First-principles data

Sc2InGaN4 (R3m) by B3PW91 → theoretical largest spacing between adjacent energy levels near the Fermi level 2.480 eV, theoretical energy separation between the highest filled and lowest empty states 2.480 eV
CdGa₅Al₅O₁₆ (cadmium gallium aluminum oxide) (No. 8) by TASK → theoretical largest spacing between adjacent energy levels near the Fermi level 4.218 eV, theoretical energy separation between the highest filled and lowest empty states 4.218 eV
RuC4O4 (Ibam) by PBE0 → theoretical largest spacing between adjacent energy levels near the Fermi level 3.844 eV, theoretical energy separation between the highest filled and lowest empty states 3.844 eV
InAl3P2As2 (P1), Sb substituting for P (next to 3 Al and 1 In), 1 in 12 by r2SCAN → theoretical largest spacing between adjacent energy levels near the Fermi level 1.442 eV, theoretical energy separation between the highest filled and lowest empty states 1.442 eV
stannite Cu₂HgSiTe₄, Mn atom occupying a Si lattice site (Mn_Si), 1 of 4 replaced by HSE06 (remark: doubtful: the moment doesn't fit the electron count, so bands are partly filled on this k-mesh) → theoretical largest spacing between adjacent energy levels near the Fermi level 0.357 eV, theoretical energy separation between the highest filled and lowest empty states 0.000 eV, total spin moment per cell 3.75 μB, maximum site-projected spin moment 4.400 μB
tetragonal scheelite bismuth vanadium tetraoxide, S atom occupying an O lattice site (S_O), S doping level: 6.25% by r2SCAN → theoretical largest spacing between adjacent energy levels near the Fermi level 1.921 eV, theoretical energy separation between the highest filled and lowest empty states 1.921 eV
Bi₃InS₆ (bismuth indium sulfide) (No. 8), Se atom occupying a S lattice site (Se_S) (site 3 of 6), 1 of 18 replaced by rVV10 → theoretical largest spacing between adjacent energy levels near the Fermi level 0.668 eV, theoretical energy separation between the highest filled and lowest empty states 0.668 eV
BrIS₂Sc₂ (No. 25) by r2SCAN → theoretical largest spacing between adjacent energy levels near the Fermi level 2.062 eV, theoretical energy separation between the highest filled and lowest empty states 2.062 eV
brownmillerite C2A, Nb atom occupying an Al lattice site (Nb_Al) (4-fold site), 1 of 8 replaced by HISS → theoretical largest spacing between adjacent energy levels near the Fermi level 3.007 eV, theoretical energy separation between the highest filled and lowest empty states 2.972 eV
Ag₃NO₃Se (No. 161) by HSE06 → theoretical largest spacing between adjacent energy levels near the Fermi level 1.863 eV, theoretical energy separation between the highest filled and lowest empty states 1.863 eV
Ge₄K₂Rb₅SrZn₄ (No. 1), closely spaced dopants by HSE12s → theoretical largest spacing between adjacent energy levels near the Fermi level 0.354 eV, maximum site-projected spin moment 0.041 μB
AlCuSTe (No. 24), N atom occupying a S lattice site (N_S), 1 of 8 replaced by PBEsol+D3(BJ) → theoretical largest spacing between adjacent energy levels near the Fermi level 0.734 eV, theoretical energy separation between the highest filled and lowest empty states 0.000 eV